Computed values

Within PBE0-D3(BJ), the gas-phase reaction ZnH(NEtMe) → ZnH + NEtMe is found to have an interatomic distance from zinc to the nitrogen atom of the leaving ligand in the reactant of 1.807 angstrom, a total Wiberg-Mayer bond index to the leaving ligand of 0.44, a reciprocal of the compliance constant of the bond that breaks of 344 N/m, an atoms-in-molecules (AIM) charge on the leaving ligand in the reactant of -0.54 e and a vertical bond dissociation energy, electronic energy only of 297 kJ/mol.
the gas-phase reaction Zn(NH2)2 → Zn(NH2) + NH2 was studied in PBE0-D3(BJ), where its interatomic distance from zinc to the nitrogen atom of the leaving ligand in the reactant equals 1.799 angstrom, its total Wiberg-Mayer bond index to the leaving ligand equals 0.57, its reciprocal of the compliance constant of the bond that breaks equals 307 N/m, its atoms-in-molecules (AIM) charge on the leaving ligand in the reactant equals -0.53 e and its vertical bond dissociation energy, electronic energy only equals 363 kJ/mol.
the gas-phase reaction ZnCl(NCO) → ZnCl + NCO was studied in PBE0-D3(BJ), where its interatomic distance from zinc to the nitrogen atom of the leaving ligand in the reactant equals 1.777 angstrom, its total Wiberg-Mayer bond index to the leaving ligand equals 0.41, its reciprocal of the compliance constant of the bond that breaks equals 325 N/m, its atoms-in-molecules (AIM) charge on the leaving ligand in the reactant equals -0.64 e and its vertical bond dissociation energy, electronic energy only equals 423 kJ/mol.